Within DD-r2SCANH with spin-orbit coupling, ordered Ba0.5Ca0.5CO3 (P6_3/m) is found to have an offset of the lowest direct gap above the band gap computed with DD-r²SCANH of 0.00 eV.
Ba2CrO4 (barium chromium oxide) (Cmce) was studied in r2SCAN+U, where its maximal altermagnetic spin-splitting energy equals 0.15 eV, its average altermagnetic (AM) splitting of opposite-spin bands equals 0.031 eV and its altermagnetic (AM) stabilisation energy ΔE = min(E_non-AM) − min(EAM) equals -0.2 meV per magnetic atom.
Within r2SCAN, NaRu4O8 (sodium ruthenium oxide) (I4/m) is found to have a density of 6.76 g/cm^3, an energy relative to the most stable decomposition products of 35 meV per atom, an E_coh of 4.98 eV atom⁻¹ and a DOS at EF of 0.45 per eV per atom.
Within PBE, 15R-CSi (R3m) is found to have a calculated VBM–CBM gap of 0.49 eV. Experimentally, it has a band gap of 3.02 eV (15R, 0 K, indirect).
PbMnCl6 (lead manganese chloride) (R-3) was studied in r2SCAN+U, where its formation energy from the elements equals -1.08 eV atom⁻¹.
Within r2SCAN+rVV10, AuSbTe (P-3m1) is found to have a bulk elastic modulus of 68 GPa.
Within r2SCAN, LuReOsSi2 (lutetium rhenium osmium silicide) (I-4m2) is found to have a mean atomic volume of 16.5 Å^3/atom.
TaC (tantalum carbide) (P6_3/mmc) was studied in r2SCAN, where its formation energy from the elements equals -0.57 eV atom⁻¹. When TaC (face-centred cubic, Fm-3m) is measured, the formation enthalpy is -144.8 kJ/mol.
NiPd3Pt2Si3 (nickel palladium platinum silicide) (Amm2) was studied in PBE, where its formation energy from the elements equals -0.69 eV atom⁻¹.
Within r2SCAN, BEuGaS4 (Ama2) (remark: the magnetic order is undecided) is found to have a largest local moment of 6.87 μ_B, a saturation magnetization of 0.55 T and a ferromagnetic stabilization energy relative to the lowest competing magnetic order of 0.0 meV per magnetic atom.
YCo intermetallic (R-3m) was studied in r2SCAN, where its magnetic moment per atom equals 0.00 Bohr magnetons per atom. Measurements on YCo (amorphous) find a saturation moment per atom of 0.3 μB (film, 4.2 K).
Within r2SCAN, Na5AuO3 (sodium gold oxide) (Cccm) is found to have a calculated VBM–CBM gap of 1.18 eV.
BCrO3 (C2/m) was studied in PBE, where its formation energy from the elements equals -2.04 eV atom⁻¹.
Within r2SCAN, BrEu2HO (Cmme) is found to have a magnetic moment per atom of 2.80 Bohr magnetons per atom.
SnTa2MoS6 (tin tantalum molybdenum sulfide) (P6_322) was studied in r2SCAN+rVV10, where its density equals 6.26 g/cm^3, its energy relative to the most stable decomposition products equals -8 meV per atom and its E_coh equals 5.53 eV atom⁻¹.
Na3MoF6 (sodium molybdenum fluoride) (P2_1/c) was studied in r2SCAN+U (remark: the magnetic order is undecided), where its largest local moment equals 1.74 μ_B, its saturation magnetization equals 0.27 T and its ferromagnetic stabilization energy relative to the lowest competing magnetic order equals 0.0 meV per magnetic atom.